First-principles data

formula & system & functional & remark & most-stable-site segregation energy, bulk RuAl same-site reference, negative when bound [eV] \\
\hline
tin incorporated on the ruthenium sublattice at the Σ5 (310) symmetric tilt grain boundary about [001] in CsCl-type RuAl & 1.18 solute atoms/nm² & RPBE & not checked against measurements & -0.94 \\